DFT results

CF2C(O)CHC(CF2)O/Cu(111) adsorption system by rev-vdW-DF2 → shortest bond from adsorbate O to surface Cu 1.99 Å, shortest bond from adsorbate C to surface Cu 2.04 Å, O-C bond length within the adsorbate 1.28 Å, longest C-C bond length within the adsorbate 1.51 Å, longest C-F bond length within the adsorbate 1.38 Å